At the r²SCAN+U level, NaCu2ScF8 in C2/m shows a ρ of 3.83 g/cc and a formation energy ΔE_cp relative to the most competing phases of 15 meV per atom.

At the r2SCAN level, AsFe32S23Se8 in Cmm2 shows a ρ of 4.14 g/cc and a density of states at the Fermi level of 0.20 per eV per atom.

According to GLLB-SC, MgTe2Zn in Pna21 has a theoretical difference between the direct and fundamental band gaps (GLLB-SC) of 0.00 eV.

At the r²SCAN+U level, Fe3O8V2 in P-1 shows a theoretical VBM–CBM gap of 0.70 eV.

According to r²SCAN+rVV10, CuCo2Se3 in C2/m has a mean atomic volume of 16.0 Å^3/atom.

According to r²SCAN+rVV10, STeZn2 in I4/mmm has a theoretical direct gap E_g^dir of 1.74 eV.

According to r2SCAN, Sc2Si in P4/nmm has a net magnetization of 0.00 μ_B/atom.

At the r²SCAN+U level, LiBa4MnWTeO12 in Cm (remark: the magnetic order is undecided) shows a maximum atomic magnetic moment μ_max of 3.35 μB, a saturation magnetization of 0.17 T and an E(lowest non-FM order) − E(FM) of 0.0 meV per magnetic atom.

At the r²SCAN+U+rVV10 level, MoO7W2 in P-1 shows a theoretical VBM–CBM gap of 0.30 eV.

At the r²SCAN+rVV10 level, GaSbSn2(10-10) in P3m1 shows a surface energy σ of 0.64 J m⁻².

At the r2SCAN level, CuIrO3 in P21 shows a maximum atomic magnetic moment μ_max of 0.56 μB, a saturation magnetization of 0.00 T, an absolute DOS spin polarization at E_F of 1 % and an E(lowest non-FM order) − E(FM) of -63 meV per magnetic atom.

At the r²SCAN+rVV10 level, CoGaHfS5 in P-1 shows an enthalpy of formation of -0.95 eV per atom.